Calculated properties

formula  symmetry  system  method  remark  result
MnRhZrO5  R3m, no. 160  -  r2SCAN+U  the magnetic order is undecided  magnetic moment 0.56 μB per atom
Ti6Mo2Ge  R-3, no. 148  (12-32) surface  DFT (r2SCAN)  -  E_surf 1.99 J m⁻²